monoclinic HfO2 (P21/c), N on O's site next to Y on Hf's site, charge +3, spin 1/2, on the O site with 3 Hf at a mean 2.08 Å, about C1 symmetry, nucleus: Hf with 7 O at 2.03 to 2.49 Å, 3.41 Å from the atom with the most spin by DFT-HSE06 (remark: the isotropic part lacks core polarization) -> ¹⁷⁷Hf A-tensor eigenvalue of smallest magnitude 6.15 MHz, ¹⁷⁷Hf principal hyperfine coupling constant (middle by magnitude) 6.24 MHz, largest-magnitude principal value of the ¹⁷⁷Hf hyperfine tensor 9.68 MHz